Simulation summary

orthorhombic Bi2O5Zr (space group Pnma)
functional: r²SCAN+rVV10
density: 8.48 g/cm³
cohesive energy: 5.38 eV/atom

hexagonal As2CuO2Y3 (space group P63mc)
functional: r²SCAN+rVV10
density: 5.91 g/cm³
energy above competing phases: 63 meV/atom
cohesive energy: 5.96 eV/atom

Ti5Si2O (space group C2/c)
functional: r²SCAN
density: 4.62 g/cm³
energy above competing phases: 73 meV/atom
cohesive energy: 5.65 eV/atom
states at Fermi level: 0.47 per eV per atom

orthorhombic Ga2O5Zn2 (space group Imma)
functional: r²SCAN
density: 6.32 g/cm³
energy above competing phases: 58 meV/atom
cohesive energy: 4.41 eV/atom

tetragonal CeCl7CsMn (space group P42/mmc)
functional: r²SCAN+U
density: 3.25 g/cm³
energy above competing phases: 64 meV/atom

TiSeF8 (space group P21/c), no spin
functional: r²SCAN+rVV10
density: 3.24 g/cm³
cohesive energy: 4.22 eV/atom

triclinic In2MoO5 (space group P1)
functional: r²SCAN+U
density: 6.75 g/cm³
energy above competing phases: 72 meV/atom

monoclinic B2Hf5Ti2 (space group C2/m)
functional: r²SCAN
density: 10.81 g/cm³
energy above competing phases: 109 meV/atom
cohesive energy: 6.24 eV/atom
states at Fermi level: 0.90 per eV per atom

orthorhombic Fe3Si4Y2 (space group Cmcm)
functional: r²SCAN
density: 5.23 g/cm³
energy above competing phases: 13 meV/atom
cohesive energy: 5.13 eV/atom
states at Fermi level: 0.32 per eV per atom

trigonal InN2Ta2 (space group P-3)
functional: r²SCAN
density: 11.80 g/cm³
energy above competing phases: 129 meV/atom
cohesive energy: 6.54 eV/atom
states at Fermi level: 0.27 per eV per atom

CsFeSiO4 (space group Pna21)
functional: r²SCAN
density: 3.85 g/cm³
energy above competing phases: -28 meV/atom
cohesive energy: 5.44 eV/atom

trigonal BiCd2GeNaSr (space group P-3m1)
functional: r²SCAN+rVV10
density: 6.50 g/cm³
energy above competing phases: 36 meV/atom
cohesive energy: 2.51 eV/atom
states at Fermi level: 0.05 per eV per atom